Computed values

* Ge-doped AlSb (F-43m, 6.25% of Sb sites substituted, 1.1×10²¹ cm⁻³), ordered doping with neutral centers, lattice parameters constrained to undoped r2SCAN+rVV10 values, excluding spin-orbit coupling: HSE06 on r2SCAN geometries (remark: not checked against measurements) energy of the VBM above the Fermi level for the undoped host at the same hole concentration, assuming rigid bands 0.277 eV, Fermi-level density of states N(EF) for the same number of holes in rigid host bands 6.1e+21 per eV per cm³
* cubic gallium arsenide, As_Ga–Sn_Ga center, charge +1, atom: Sn with 4 As at 2.57 to 2.61 Å, part of the defect: r²SCAN net Bader charge on Sn in the ground state 0.80 e
* amorphous In-Ga mixed oxide with a molar In-to-Ga ratio of 1:2, Ga atom (bonded to 6 O; 3.85 Å from the defect) at an O vacancy holding one H (charge -1; as H on metal; the missing O was bonded to 2 In and 1 Ga; nearest metals In at 1.6 Å, Ga at 1.8 Å, In at 2.5 Å, Ga at 3.1 Å and Ga at 3.3 Å): r²SCAN (remark: such values missed their lab check; a learned potential made the glass; metals trap two of the electrons, and in HSE06 such forms are almost never as stable as charge +1) ⁷¹Ga quadrupolar coupling constant C_Q 15.6 MHz, quadrupolar asymmetry 0.40
* TiSi2O6 in the amorphous state, one Xe atom: r2SCAN on r2SCAN+rVV10 geometries (remark: not checked against measurements; a learned potential made the glass; in some cells counted from a lower form of the glass) median percolation barrier for diffusion through 5 glass cells, each measured from its deepest site 2.95 eV
* wurtzite gallium nitride in P6_3mc, Cd_Ga–Cd_Ga center, charge +1, spin 3/2, about C1 symmetry, nucleus: N with 2 Ga at 1.90 to 1.91 Å and 2 Cd at 2.14 to 2.17 Å, with the most spin: HSE ¹⁴N isotropic hyperfine coupling constant 5.84 MHz, dipolar hyperfine coupling T of ¹⁴N (A∥ = A_iso + 2T) 8.12 MHz, CQ(¹⁴N) 3.51 MHz, η_EFG 0.28, spin-up minus spin-down electron count in the atom's Voronoi cell 0.566 electrons, s-orbital spin population in the atom's PAW sphere 0.014 electrons
* fluorinated bixbyite In2O3(111), with 3.4 F per nm², ligand transfer F* + GaCl3 → Cl* + GaFCl2, which hands Cl to a top In atom (originally bonded to 3 O and 3 F), 1.78 nm² cell: r2SCAN+rVV10 (remark: not checked against measurements) energy of the most stable bound state found, relative to the separated reactants -2.55 eV, reaction energy from the strongest-bound state located to the separated products 2.51 eV
* SiHCl3 adsorbed on the N(CH3)2-precovered Si-terminated Mo3Si(110) surface (3.7 N(CH3)2/nm²), periodic surface cell of 1.35 square nanometres: r2SCAN+rVV10//rev-vdW-DF2 (remark: the same calculation in rev-vdW-DF2 missed its lab check on clean surfaces; the search may have missed a lower arrangement of the layer; it binds differently on the clean surface) change in adsorbate binding energy from the clean surface (positive = weakened, negative = strengthened) 0.14 eV
* monoclinic HfO2 in P21/c, Ba on Hf's site next to Ta on Hf's site, net spin 0 μB at charge -1 and 1 μB at charge -2: HSE (remark: the host also self-traps holes; such values missed their lab check) emission bandwidth at 0 K for hole capture by a center of charge -2 0.50 eV
* a-InGaZnO (In:Ga:Zn = 1:1:4), O atom (neighbours Zn at 1.96 Å (which has 4 O), Zn at 2.04 Å (4 O), Zn at 2.05 Å (4 O), In at 2.14 Å (5 O); 2.43 Å from the defect) at an O vacancy (charge +2; the missing O was bonded to 1 In and 3 Zn; nearest metals Zn at 1.8 Å, Zn at 2.0 Å, Zn at 2.2 Å, In at 2.4 Å and Ga at 3.5 Å), spectrum broadened by 1 eV, photon energies calibrated using the experimental ZnO peak: LAK with a full core hole on r2SCAN geometries (remark: such values missed their lab check; a learned potential made the glass) O K-edge absorption onset at a cross section of 0.25 Mb 531.77 eV, center of mass of the O K-edge XAS spectrum between 528 and 548 eV 538.44 eV, O K-edge XAS peak position (1st of 2 peaks) 534.8 eV, O K-edge absorption peak energy (2nd of 2 peaks) 542.7 eV
* diffusion of the pair of substitutional Ru and a vacancy on Ni sites along the (110) twin boundary in MnP-type NiSi: r²SCAN (remark: not checked against measurements) migration barrier along [001] 2.46 eV, migration barrier along [1-10] 2.46 eV, excess migration barrier over bulk for the easiest direction -0.54 eV, migration barrier in the easiest direction minus the bulk's, plus the segregation energy -1.11 eV
* electron ionization of gaseous Ru(CO)3(OH2) with neutral loss of Ru(CO)3 to leave H2O⁺ and 2 free electrons: CCSD(T)//ωB97X-D3(BJ) (remark: not checked against measurements; some of this molecule's thresholds have a large triples correction) 0 K thermochemical threshold energy 13.53 eV
* rutile titanium dioxide, F_O–F_O center, charge 0, spin 1, about C2 symmetry, nucleus: F with 3 Ti at 2.12 to 2.14 Å, part of the defect, 4.06 Å from the atom with the most spin, mean of 2 alike: PBEsol on HSE06 geometries spin-up minus spin-down electron count in the atom's Voronoi cell 0.000 electrons
* clean β-Si3N4(0001) slab, surface N atom (bonded to H and 2 Si; 0.3 Å below the adsorbate-free surface's top heavy atom) beside reacted iPrOH (split into C3H7O (on Si) and H (on N)), coverage 0.67 × 10¹⁴ cm⁻²: r2SCAN ΔSCF on r2SCAN+rVV10 geometries (remark: its lab check passed, but had no case like this; the surface is metastable, as it has a lower form; other products may be lower) N 1s binding energy (referenced to the vacuum level of the adsorbate-free surface, calibrated to one measured line) 403.41 eV, ΔBE(N 1s) vs. the substrate peak 0.77 eV, N 1s core-level shift excluding final-state screening, relative to the same line of the substrate 0.21 eV, core-hole screening contribution to the N 1s BE shift relative to the substrate signal 0.56 eV
* cubic boron arsenide in F-43m, point defect Sb_B, lowest formation energy configuration for each q: DD-r2SCAN (remark: not checked against measurements) (1+/0) CTL above the VBM 1.33 eV, pressure dependence of the (+1/0) level above EV, d(ET − EV)/dP -3 meV/GPa, pressure derivative of the (+1/0) level depth below the conduction-band minimum -3 meV/GPa
* P(CH3)2 adsorbate on Al/Cu-terminated η2-CuAl(001) slab (axes b < c < a): rev-vdW-DF2 shortest adsorbate-to-substrate P–Al bond distance 2.45 angstrom, adsorbate C–H bond length 1.10 angstrom, adsorbate C–P bond length 1.85 angstrom
* aqueous species Sn(C2H8N2)(OH)⁺, trigonal pyramidal, singlet, ligand bound by 2 amine N; ligand, in any protonation state: ethylenediamine: ωB97M-V/SMD//B3LYP-D4 with 12 explicit outer waters total IAO charge on the outer water molecules 0.00 e
* antipolar o-Hf0.5Zr0.5O2 (100) film (Pbca, freestanding, 6 cation layers thick), 10.0 x 5.2 x 5.1 Å reference cell for hkl, interleaved Hf and Zr planes, top and bottom surfaces each with 2 NH3 adsorbed per 27 Å² cell: r2SCAN+rVV10 (remark: not checked against measurements; the lowest empty level may be a vacuum state; sensitive to the arrangement of H; the k-mesh can miss a band edge) mean of the top- and bottom-surface EAs 0.45 eV, theoretical electronic band gap (counting any surface states) 4.18 eV
* antipolar orthorhombic (Pbca) HfO2 with La on 6.25% of the cation sites and compensating vacancies on 1.56% of the O sites, clamped to the polar phase's (001) plane at -3% biaxial strain, in its own lowest orientation, one quasi-random Hf30La2O63 cell: r2SCAN+rVV10 ECN of La 6.4, average length of bonds to La 2.376 angstrom, ECN of Hf 6.7, average length of bonds to Hf 2.126 angstrom, ECN of O 3.4, average length of bonds to O 2.129 angstrom
* amorphous In-Ga oxide (In:Ga = 3:1), In atom (bonded to 6 O at 2.08 to 2.34 Å), defect-free, quenched sample 8: r²SCAN (remark: such values missed their lab check, which had only other elements; a learned potential made the glass) C_Q(¹¹⁵In) 161 MHz, quadrupolar asymmetry 0.54
* Al7GaN8 in Cm, point defect P_Ga, atomically ordered alloy, growth limit most favourable to defect formation, phosphorus and gallium chemical potentials of -0.78 and -0.27 eV, respectively, measured from the elements: r2SCAN with HSE06 band edges (remark: not checked against measurements) defect formation energy of the -1 charge state for EF at the valence band edge 9.43 eV, defect formation energy of the -2 charge state for EF at the valence band edge 14.08 eV
* Cl_S + Cl_S (top–bottom nearest neighbors) in WS2 (2H, free-standing monolayer): dielectric-dependent range-separated hybrid r2SCAN (remark: such values missed their lab check) (0/1−) CTL above the VBM 2.39 eV, (0/1−) CTL below the CBM 0.54 eV, defect level ε(0/-1) with respect to the vacuum level -4.04 eV
* H-containing amorphous SiOCN (11 at.% H, simulated as Si40O40N18C10H14), reaction Si-O + HBr → Si-Br + H-O of one molecule with one Si-O bond, one typical scissile bond of 1.61 Å, first coordination shell of the attacked Si: 2 O, 1 N, 1 C, of the leaving O: 2 Si subtending 152°: transition-state theory on r2SCAN+rVV10 (remark: not checked against measurements; the glass is a bond-switching model; the attacked bond doesn't fully break; no tunnelling or back reaction) log₁₀(k0/s⁻¹) at 25 °C, with the zero-point term absorbed into the prefactor k0 10.5, log10 of the rate constant in s⁻¹ from the pre-reaction complex at 400 °C -6.1, log₁₀ of the pseudo-first-order rate constant per bond in s⁻¹, in equilibrium with gas at 1 bar and 400 °C -9.4, log₁₀(k0/s⁻¹) at 400 °C, with the zero-point term absorbed into the prefactor k0 11.3, log10 of the rate constant in s⁻¹ from the pre-reaction complex at 900 °C 1.5, log₁₀ of the pseudo-first-order rate constant per bond in s⁻¹, in equilibrium with gas at 1 bar and 900 °C -3.0
* ferroelectric o-phase (Pca21) Hf0.5Zr0.5O2 (001) layer between two grounded O-terminated RuO2 (100) contacts, 8 cation planes thick, ordered alloy, rutile RuO2 strained to fit the film, abrupt single-domain model, polarization counted from cubic fluorite, with 1/2 O added for each outermost cation at its top interface, polarized away from the top interface: LDA on r2SCAN+rVV10 geometries (remark: not checked against measurements; sensitive to spin; the film became distorted at an interface) Ez in the film (+z along the out-of-plane polarization) -9.7 MV/cm
* wurtzite beryllium oxide in P6_3mc, point defect B_Be, overall spin moment 0 μB when the defect charge is -3, 1 μB when it is -4, metastable arrangement when it is -4: r²SCAN (remark: the same atoms are lower as another defect; an unsure charge correction; such energies were too low in their lab check) vertical photoionization energy for electron emission from charge state -4 2.33 eV, vertical emission energy for radiative hole capture at charge state -4 6.23 eV